cubic LuRh2(100)/orthorhombic ZnGeN2(010) interface
functional: r2SCAN+rVV10
remark: this method failed a lab check: work of separation
W_sep: 3.11 J m⁻²

Ge(100) with a TaIr3 overlayer
functional: DFT-r2SCAN
interface energy: 1.14 J m⁻²

film of cubic AlP(100) on tetragonal CaHCl(001)
functional: r2SCAN+rVV10 with HSE06 band edges
valence band step from CaHCl to AlP: 2.09 eV
conduction band step from CaHCl to AlP: -0.57 eV

4H-SiC–a-Mg0.7Al0.3O0.99N0.11 interface
functional: dielectric-dependent PBE0
remark: a learned potential made the glass
calculated electronic band gap of the insulating layer: 5.168 eV

β-Ga2O3(-201) with a MgGa2 overlayer
functional: DFT-r2SCAN
interface energy: -0.88 J m⁻²

film of tetragonal CuAlS2(110) on cubic Y2O3(110)
functional: r2SCAN+rVV10 with HSE06 band edges
valence band step from Y2O3 to CuAlS2: 2.89 eV
conduction band step from Y2O3 to CuAlS2: 0.34 eV

In(101)/Sc-terminated ScB2(0001) (aluminium diboride structure) interface
functional: r2SCAN+rVV10
W_sep: 2.33 J m⁻²
effective work of adhesion min(W_sep, 2γ_metal): 1.03 J m⁻²
angle of contact: 0 deg
equilibrium interfacial distance d_0: 2.53 angstrom

P63/mcm Hf5Al3N(0001) on P63mc CdS(10-10)
functional: r2SCAN+rVV10 with HSE06 band edges
remark: this method failed a lab check: a barrier's change between two metals on one substrate
n-type SBH: 0.11 eV
p-type SBH: 2.08 eV